| Crystal | Symmetry | Functional | Formation energy [eV per atom] |
|---|---|---|---|
| Eu2Mn2Zn3Sb | Cmcm | PBE+U | -0.18 |
| VSi | Cmmm | DFT (LDA) | -0.37 |